{"compound": "Hf0.5Zr0.5O2 (polar orthorhombic, No. 29) doped with Sc and W on 12.5% and 6.25% of the cation sites respectively", "system": "cell relaxed to zero stress, single Hf13Zr13Sc4W2O64 SQS, lowest-energy polarization inversion path found with no imposed uniformity, 32 f.u.", "method": "r2SCAN meta-GGA", "remark": "not checked against measurements", "switching barrier [meV per formula unit]": 24.2}
{"compound": "hydroxylated monoclinic HfO2(-111), with 2.3 terminal OH and 2.3 bridging OH per nm²", "system": "band of the bend of OH bonded to two Hf (the highest in wavenumber of 3 such; one mode per cell) at the reacting site after the step O-H* + HfBr4 → O-HfBr3* + HBr, 1.3 nm² cell", "method": "DFT (PBEsol)", "remark": "not checked against measurements; the product may have lower forms", "infrared intensity (per cell, field normal to the surface) [km/mol]": 0.2}
{"compound": "Si3H8* dissociation into SiH3SiH2SiH2* and H* on Si-terminated Mo3Si(110) with 14.8 preadsorbed F atoms per nm²", "system": "cell cross-section 1.35 nm^2", "method": "r2SCAN+rVV10//rev-vdW-DF2", "remark": "the same calculation in rev-vdW-DF2 missed its lab check on clean surfaces' barriers; the surface itself rearranges; the layer rearranges into a lower form than its reference; it may split as it lands; the layer has a lower arrangement that the search missed; counts from the reactant's rearranged layer; the top may be too high, as its layer is in a higher form than the reactant's; may include a further rebuilding of the surface", "activation barrier from the adsorbed reactant [eV]": 0.41}
{"compound": "Ti replacing Al at the Σ = 11 (113)[1-10] symmetrical tilt grain boundary in Cu3Au-type Al3Sc", "system": "1.81 solutes per nm² of boundary", "method": "DFT-LDA", "remark": "the functionals differ on the solute's moment", "magnetic moment of the Ti solute [μB]": 0.00}
{"compound": "3C-SiC", "space_group": "F-43m", "system": "Al on Si's site next to Al on Si's site, 3C polytype, charge -1, spin 1/2, about C2v symmetry, nucleus: Si with 4 C at 1.83 to 1.89 Å, 1.83 Å from the atom with the most spin, mean of 2 alike", "method": "HSE06 hybrid DFT", "remark": "the isotropic part lacks core polarization", "isotropic ²⁹Si hyperfine coupling a [MHz]": 22.7, "axial ²⁹Si hyperfine coupling b (A∥ = a + 2b) [MHz]": -0.25}
{"compound": "gaseous AsFBr2", "system": "name: dibromofluoroarsine", "method": "binary-encounter-Bethe (BEB) theory on Hartree-Fock orbitals with an ωB97M-V threshold", "remark": "this method missed its lab check", "peak total electron-impact ionization cross section [Å²]": 11.5}
{"compound": "Mg-doped m-Hf0.75Zr0.25O2 (P21/c), 3.12 cat% Mg, with 1.56% compensating O vacancies", "system": "stress-free, Hf23Zr8MgO63 SQS supercell, one configuration", "method": "r2SCAN+rVV10", "mean Bader charge of Mg [e]": 1.77, "mean Bader charge of Hf [e]": 2.72, "mean Bader charge of Zr [e]": 2.68, "mean Bader charge of O [e]": -1.36}
{"compound": "V_O+H complex in a-InSiO with In:Si = 14:1", "system": "averaged over sites", "method": "HSE06 + transition-state theory with r2SCAN prefactors", "remark": "a learned potential made the glass; not checked against measurements; in r2SCAN it would probably ionise first at some sites", "log10 of the lowest-barrier hop's rate per second (charge +1, from H on metal to a hydroxyl, at 100 °C)": 0.0, "log10 of the lowest-barrier hop's rate per second (charge +1, from H on metal to a hydroxyl, at 250 °C)": 3.8, "log10 of the lowest-barrier hop's rate per second (charge +1, from H on metal to a hydroxyl, at 400 °C)": 5.9}
{"compound": "ruthenium monosilicide", "space_group": "Pm-3m, cubic", "system": "ruthenium-site aluminum", "method": "PBEsol on r2SCAN geometries", "remark": "not checked against measurements; may not be converged with the cell's size", "solution energy (against bulk Al and bulk Ru) [eV]": 2.96}
{"compound": "amorphous In-Ga oxide (In:Ga = 2:1)", "system": "In atom (neighbours O at 2.09, 2.15, 2.16, 2.23 and 2.27 Å; nearest metal Ga at 3.12 Å; 3.55 Å from the defect) at an O vacancy (charge +2; the missing O was bonded to 2 In and 1 Ga; nearest metals Ga at 2.0 Å, In at 2.2 Å, In at 2.6 Å, In at 3.0 Å and Ga at 3.4 Å)", "method": "HSE06 on r2SCAN geometries", "remark": "such values missed their lab check, which had only other elements; a learned potential made the glass", "quadrupole coupling C_Q of ¹¹⁵In [MHz]": -236, "field-gradient asymmetry η": 0.66}
{"compound": "TS2 for H3PO4-assisted Ge–Si hydrolysis of GeH2(OH)-SiH3 (SiGe cluster model) in water", "system": "3 further explicit waters, etchant at 1 mol/L, direct path with no adduct; at this point: 3 H transfers", "method": "ωB97M-V/SMD//B3LYP-D4", "intrinsic atomic orbital charge on the central Ge [e]": 1.19, "intrinsic atomic orbital charge on the leaving Si [e]": -0.09}
{"compound": "Al2O3 (amorphous, surface OH: 7.2 nm⁻²)", "system": "band of the Al-O stretch of OH bonded to Al (one mode per cell) at the reacting site after the step O-H* + HfCl4 → O-HfCl3* + HCl, supercell cross-section 1.1 nm²", "method": "DFT (PBEsol)", "remark": "not checked against measurements; one small patch, and a learned potential made the glass; other bonds also changed, which the equation doesn't show; the product may have lower forms; rough, from few k-points", "infrared intensity (per cell, summed over both in-plane directions) [km/mol]": 56}
{"compound": "subsurface interstitial N under the Al-terminated NiAl(100) surface", "system": "1.5 N atoms/nm², most stable site 2.15 to 4.3 Å deep", "method": "r2SCAN+rVV10 on rescaled rev-vdW-DF2 geometries", "remark": "the same calculation in rev-vdW-DF2 missed its lab check on pure metals; the clean slab may be magnetic", "absorption energy (N taken from gaseous NH3 minus 3/2 H2, negative if exothermic) [eV]": 2.40}
{"compound": "alpha-quartz silicon dioxide", "space_group": "P3221, trigonal", "system": "silicon-site zirconium next to silicon-site hafnium, charge -1, spin 1/2, about C1 symmetry, nucleus: O with 1 Hf at 1.92 Å and 1 Zr at 1.98 Å, 1.98 Å from the atom with the most spin", "method": "PBEsol on HSE06 geometries", "remark": "a lower, rearranged state exists; the sign means little, as η is near 1", "quadrupole coupling eQVzz/h of ¹⁷O [MHz]": 1.46}
{"compound": "monoclinic gallia", "system": "gallium-site zinc next to gallium-site iron, charge +1, spin 3/2, on the Ga site with 4 O at a mean 1.84 Å and the Ga site with 6 O at a mean 2.00 Å, about C1 symmetry, nucleus: O with 1 Fe at 1.86 Å and 2 Ga at 1.89 Å, 1.86 Å from the atom with the most spin", "method": "PBEsol on HSE06 geometries", "remark": "the ground state is unsure", "isotropic ¹⁷O hyperfine coupling a [MHz]": -4.93, "axial ¹⁷O hyperfine coupling b (A∥ = a + 2b) [MHz]": -5.45, "quadrupole coupling eQVzz/h of ¹⁷O [MHz]": 6.18, "net spin on the atom (in its Voronoi cell) [electrons]": 0.092}
{"compound": "ordered AlSb0.75As0.25", "space_group": "P-43m, cubic", "system": "interstitial hydrogen atom, ordered alloy", "method": "r2SCAN+rVV10 with HSE06 band edges", "remark": "a lower state may be missing; unreliable, as a larger cell changes the relaxation energy greatly", "relaxation energy (hole capture at charge 0) [eV]": 0.27, "mean phonon energy (hole capture at charge 0) [meV]": 140}
{"compound": "thermal ALD growth of NiSi on Ni,Si-terminated NiSi (010) (b < a < c) with CpNi(C3H5) as the first reactant and SiH4 as the second", "system": "doses: 10 Pa for 2 s then 100 Pa for 10 s, with 5 s purges", "method": "a mean-field microkinetic model on RPBE//rev-vdW-DF2 (worse than guessing on published processes)", "remark": "this model missed its lab check; growth from the precursor alone may be false; the precursor already loosens a ligand as it lands; the model has no sink for the precursor's carbon, so any that stays limits growth; saturation is unsure, as dense layers rebuild the surface; self-limited growth, off the film's composition, with solid SiC favoured", "net Ni growth per cycle (200 °C) [atoms/nm²]": 1.9, "net Si growth per cycle (200 °C) [atoms/nm²]": 3.9, "net Ni growth per cycle (300 °C) [atoms/nm²]": 2.9, "net Si growth per cycle (300 °C) [atoms/nm²]": 5.7}
{"compound": "N diffusion along the coincidence interface of Mo(110) with Ru(0001)", "system": "matched at 15:16 surface cells, rotated by 24.7°, Ru strained by 3% and 0.9%", "method": "r2SCAN meta-GGA", "remark": "this method missed its lab check; an idealized interface", "segregation energy from its most stable site in bulk Mo (negative if bound) [eV]": -0.88}
{"compound": "wurtzite gallium(III) nitride", "space_group": "P63mc, hexagonal", "system": "gallium-site zinc next to gallium-site magnesium, charge 0, spin 1, about Cs symmetry, nucleus: Zn with 4 N at 1.97 to 2.08 Å, part of the defect, 2.08 Å from the atom with the most spin", "method": "DD-PBE0 on HSE06 geometries", "remark": "probably depends on the cell's size", "quadrupole coupling eQVzz/h of ⁶⁷Zn [MHz]": 24.8, "net spin on the atom (in its Voronoi cell) [electrons]": 0.055}
{"compound": "antipolar orthorhombic (Pbca) HfO2 with N on 3.12% of the anion sites and compensating vacancies on 1.56% of the O sites", "system": "clamped to the polar phase's (001) plane at -2% biaxial strain, in its own lowest orientation, Hf32O61N2 cell", "method": "DFT-LDA", "remark": "not checked against measurements", "shortest edge of the pseudocubic cell [Å]": 4.880, "middle edge of the pseudocubic cell [Å]": 5.075, "longest edge of the pseudocubic cell [Å]": 5.187}
{"compound": "amorphous mixed oxide of indium, gallium and zinc in the atomic proportions 2:1:2", "system": "Zn atom (bonded to 4 O and 1 H; to 5 O without the defect; 1.67 Å from the defect) at an O vacancy holding one H (charge -1; as H on metal; the missing O was bonded to 1 Ga and 3 Zn; nearest metals Zn at 1.7 Å, Ga at 2.1 Å, Zn at 2.5 Å, Zn at 2.8 Å and In at 2.8 Å)", "method": "r2SCAN meta-GGA", "remark": "not checked against measurements; a learned potential made the glass; it may ionize in a larger cell; metals trap two of the electrons, and in HSE06 such forms are almost never as stable as charge +1; without the cell's charged background, about 0.2 eV higher per unit of positive charge; with the core hole its sign may differ", "initial-state Zn 1s binding-energy shift (relative to its element's mean in the defect-free film) [eV]": 0.47, "initial-state Zn 1s binding-energy shift (relative to the same atom without the defect) [eV]": 0.70}
{"compound": "O interstitial in an amorphous In-Zn mixed oxide (In:Zn = 2:1 by moles of metal)", "system": "at a site where it rests at charge 0 as a peroxide ion, with O bonded to In at 2.21 Å, In at 2.27 Å, In at 2.27 Å, and O bonded to In at 2.09 Å, In at 2.36 Å, In at 2.64 Å, Fermi level at the conduction band minimum, against ½O2", "method": "r2SCAN meta-GGA", "remark": "a learned potential made the glass; not checked against measurements, and a related check on crystals missed; one site in one model; includes a lasting rearrangement of the glass", "formation energy (charge -2) [eV]": -0.51}
{"compound": "surface reaction CHCHCHCHCHCH* + O* ⟶ CHCHCHCCHCH* + OH* on the Rh(100) slab", "method": "harmonic transition-state theory on RPBE//rev-vdW-DF2", "log10 of the forward rate constant in s⁻¹ (200 °C, per site at unit coverages)": -3.7, "log10 of the forward rate constant in s⁻¹ (300 °C, per site at unit coverages)": -0.9, "log10 of the forward rate constant in s⁻¹ (400 °C, per site at unit coverages)": 1.1, "log10 of the backward rate constant in s⁻¹ (300 °C, per site at unit coverages)": -2.2}
{"compound": "H-terminated Si(110) (apart from the reaction site)", "system": "band of the bend of SiH bonded to three Si (4 modes per cell) at the reacting site after the step PH3(g) → PH2* + H* (at two bonded surface atoms (bare Ge and bare Ge)), supercell cross-section 1.3 nm²", "method": "r2SCAN+rVV10", "remark": "the product may have lower forms", "harmonic wavenumber of the band's lowest mode [cm-1]": 609, "harmonic wavenumber of the band's highest mode [cm-1]": 661}
{"compound": "phenol adsorbed on bare monoclinic ZrO2(-111)", "system": "coverage 0.75 per nm², reacted: split into C6H5O (on Zr) and H (on O), 1 O-H bond opened", "method": "rev-vdW-DF2//r2SCAN+rVV10", "remark": "other products may be lower", "reactive adsorption energy from the gas (negative if exothermic) [eV]": -1.91}
{"compound": "the reaction CH3OH* → CH2OH* + H* on Ir(211) precovered with 1.6 (MeCp) per nm²", "system": "1.82 nm² cell", "method": "RPBE//rev-vdW-DF2", "activation barrier from the adsorbed reactant [eV]": 0.64, "reverse activation barrier from the separately adsorbed products [eV]": 1.31}
{"compound": "MgO", "space_group": "Fm-3m", "system": "B on Mg's site next to F on O's site, charge +1, spin 1/2, about Cs symmetry, nucleus: O with 6 Mg at 2.10 to 2.12 Å, 3.0 Å from the atom with the most spin", "method": "r2SCAN on HSE06 geometries", "quadrupole coupling eQVzz/h of ¹⁷O [MHz]": 0.41, "net spin on the atom (in its Voronoi cell) [electrons]": 0.002}
{"compound": "amorphous In-Ga-O with In:Ga = 1:2", "system": "O atom (bonded to 1 In and 2 Ga; 2.97 Å from the defect) at an O vacancy holding one H (charge -1; as H on metal; the missing O was bonded to 2 In and 1 Ga; nearest metals In at 1.6 Å, Ga at 1.8 Å, In at 2.5 Å, Ga at 3.1 Å and Ga at 3.3 Å)", "method": "r2SCAN meta-GGA", "remark": "such values missed their lab check; a learned potential made the glass; metals trap two of the electrons, and in HSE06 such forms are almost never as stable as charge +1", "quadrupole coupling C_Q of ¹⁷O [MHz]": 5.32, "field-gradient asymmetry η": 0.40}
{"compound": "ZB indium(III) phosphide", "system": "vacancy on the phosphorus sublattice next to phosphorus-site nitrogen, charge +1, atom: N with 4 In at 2.18 to 2.28 Å, part of the defect", "method": "PBEsol ΔSCF on r2SCAN geometries", "remark": "such values missed their lab check; one k-point can split like atoms by about 0.3 eV", "core-level N 1s binding-energy shift (relative to N on P's site at charge 0) [eV]": 0.33}
{"compound": "splitting of chemisorbed SiBrCl into adsorbed SiCl and a bromine adatom on Si-terminated Mo5Si3(110)", "method": "rev-vdW-DF2", "remark": "this method missed its lab check", "activation barrier from the adsorbed reactant [eV]": 0.57}
{"compound": "Cu thermal ALD on the Cu(111) surface with alternating Cu(hfac)(cod) and CH3CH(CH3)OH pulses, Cu(hfac)(cod) first", "system": "doses: 10 Pa for 2 s then 100 Pa for 10 s, with 5 s purges, cod: 1,5-cyclooctadiene, hfac: hexafluoroacetylacetonate", "method": "a mean-field microkinetic model on r2SCAN+rVV10//rev-vdW-DF2 (worse than guessing on published processes)", "remark": "this model missed its lab check; the precursor already loosens a ligand as it lands; the model has no sink for the precursor's carbon, so any that stays limits growth; no growth of Cu, with solid C favoured; that may be false, as this functional puts deposition too far uphill; a gap in growth may be false, as a full layer can jam in the model", "net Cu growth per cycle (300 °C) [atoms/nm²]": 0.00, "net Cu growth per cycle (400 °C) [atoms/nm²]": 0.00}
{"compound": "clean GaAs(111)B-(2×2) surface", "system": "reaction H2O(g) → OH* + H* (dissociative adsorption) at two atoms of one trimer (bare As and bare As), periodic surface cell, 1.66 nm²", "method": "HSE06-D3(BJ)//r2SCAN+rVV10", "remark": "r2SCAN+rVV10 missed its lab check on barriers; other bonds change too", "reverse barrier [eV]": 0.51}